Calculated properties

* gas-phase dissociative electron attachment e⁻ + Mg(NEt2)(OH) → Mg(NEt2)⁻ + OH: CCSD(T)//ωB97X-D3(BJ) (remark: not checked against measurements) 0 K thermochemical threshold energy 3.70 eV
* the gas-phase dissociative electron attachment e⁻ + Mg(EtCp)(OH) → Mg(OH)⁻ + EtCp: B2GP-PLYP-D3(BJ)//ωB97X-D3(BJ) (remark: not checked against measurements) 0 K thermochemical threshold energy 2.40 eV